Computed values

monoclinic Cs5Rb2Au5 in C2/m, No. 12 by DFT-r2SCAN -> 5p orbital population per Cs atom (occupied states) 6.0, DOS-weighted average of E − EF over occupied Cs 5p states -10.65 eV, 4p orbital population per Rb atom (occupied states) 6.0, DOS-weighted average of E − EF over occupied Rb 4p states -13.19 eV, 5d orbital population per Au atom (occupied states) 9.9, DOS-weighted average of E − EF over occupied Au 5d states -4.15 eV
monoclinic CuAg5 in Cm, No. 8 by DFT-r2SCAN -> 3d orbital population per Cu atom (occupied states) 9.8, DOS-weighted average of E − EF over occupied Cu 3d states -2.39 eV, 4d orbital population per Ag atom (occupied states) 9.9, DOS-weighted average of E − EF over occupied Ag 4d states -4.84 eV
KAgSeF6 in P312 by DFT-r2SCAN -> 3p orbital population per K atom (occupied states) 6.0, DOS-weighted average of E − E_VBM over occupied K 3p states -11.38 eV, 4d orbital population per Ag atom (occupied states) 9.9, DOS-weighted average of E − E_VBM over occupied Ag 4d states -0.54 eV, 4p orbital population per Se atom (occupied states) 1.7, DOS-weighted average of E − E_VBM over occupied Se 4p states -6.67 eV
orthorhombic Sr2ZnBi2 in Pbcm, No. 57 by r2SCAN+rVV10 -> 3d orbital population per Zn atom (occupied states) 10, DOS-weighted average of E − E_VBM over occupied Zn 3d states -7.86 eV, 6s orbital population per Bi atom (occupied states) 1.8, DOS-weighted average of E − E_VBM over occupied Bi 6s states -10.87 eV, 6p orbital population per Bi atom (occupied states) 4.7, DOS-weighted average of E − E_VBM over occupied Bi 6p states -2.06 eV
Ca2Au2ZnIn3 in Cm by DFT-r2SCAN -> 5d orbital population per Au atom (occupied states) 9.7, DOS-weighted average of E − EF over occupied Au 5d states -5.04 eV, 3d orbital population per Zn atom (occupied states) 10, DOS-weighted average of E − EF over occupied Zn 3d states -7.41 eV, 5s orbital population per In atom (occupied states) 1.4, DOS-weighted average of E − EF over occupied In 5s states -5.69 eV
wurtzite-stannite Cu2MnSiS4 by DFT-r2SCAN -> 3d orbital population per Cu atom (occupied states) 9.8, DOS-weighted average of E − E_VBM over occupied Cu 3d states -1.72 eV, 3d orbital population per Mn atom (occupied states) 5.3, DOS-weighted average of E − E_VBM over occupied Mn 3d states -3.21 eV, 3p orbital population per Si atom (occupied states) 2.2, 3p orbital population per S atom (occupied states) 4.9
GaTh4Se3 in Pm-3m by r2SCAN+rVV10 -> 5f orbital population per Th atom (occupied states) 0.5, DOS-weighted average of E − EF over occupied Th 5f states -1.81 eV, 4p orbital population per Se atom (occupied states) 4.2, DOS-weighted average of E − EF over occupied Se 4p states -5.00 eV
Ca2Au2InAl3 in Cm by DFT-r2SCAN -> 3p orbital population per Al atom (occupied states) 2.6, DOS-weighted average of E − EF over occupied Al 3p states -2.96 eV
tetragonal HfVSn4 in I4/mcm, No. 140 by DFT-r2SCAN -> 5p orbital population per Sn atom (occupied states) 2.6, DOS-weighted average of E − EF over occupied Sn 5p states -2.99 eV
Ca2Pd3Ge2 in C2/m by DFT-r2SCAN -> 4d orbital population per Pd atom (occupied states) 9.4, DOS-weighted average of E − EF over occupied Pd 4d states -3.23 eV, 4s orbital population per Ge atom (occupied states) 1.6, DOS-weighted average of E − EF over occupied Ge 4s states -8.77 eV, 4p orbital population per Ge atom (occupied states) 3.3, DOS-weighted average of E − EF over occupied Ge 4p states -2.98 eV
monoclinic Ca6CuAg3 in P2_1/m, No. 11 by DFT-r2SCAN -> 3d orbital population per Cu atom (occupied states) 9.9, DOS-weighted average of E − EF over occupied Cu 3d states -2.87 eV, 4d orbital population per Ag atom (occupied states) 9.9, DOS-weighted average of E − EF over occupied Ag 4d states -5.18 eV
tetragonal ScNiRhSi2 in I-4m2, No. 119 by DFT-r2SCAN -> 3p orbital population per Si atom (occupied states) 3.0, DOS-weighted average of E − EF over occupied Si 3p states -4.15 eV
tetragonal CaRuRhC2 in I-4m2, No. 119 by DFT-r2SCAN -> 4d orbital population per Ru atom (occupied states) 6.9, DOS-weighted average of E − EF over occupied Ru 4d states -3.47 eV, 4d orbital population per Rh atom (occupied states) 7.8, DOS-weighted average of E − EF over occupied Rh 4d states -3.93 eV, 2p orbital population per C atom (occupied states) 3.2, DOS-weighted average of E − EF over occupied C 2p states -4.73 eV
monoclinic AuIn6Bi2 in P2/m, No. 10 by r2SCAN+rVV10 -> 6s orbital population per Bi atom (occupied states) 1.7, DOS-weighted average of E − EF over occupied Bi 6s states -10.85 eV, 6p orbital population per Bi atom (occupied states) 3.1, DOS-weighted average of E − EF over occupied Bi 6p states -2.71 eV
triclinic C5H16CrN2O4 in P-1, No. 2 by r2SCAN+rVV10 -> 2p orbital population per C atom (occupied states) 3.1, DOS-weighted average of E − E_VBM over occupied C 2p states -4.10 eV, 2p orbital population per O atom (occupied states) 4.7, DOS-weighted average of E − E_VBM over occupied O 2p states -1.57 eV
monoclinic LiCeCuS3 in P2_1/m, No. 11 by DFT-r2SCAN -> 5d orbital population per Ce atom (occupied states) 2.1, 4f orbital population per Ce atom (occupied states) 1.0, DOS-weighted average of E − E_VBM over occupied Ce 4f states -1.27 eV, 3d orbital population per Cu atom (occupied states) 9.6, DOS-weighted average of E − E_VBM over occupied Cu 3d states -2.35 eV, 3p orbital population per S atom (occupied states) 4.7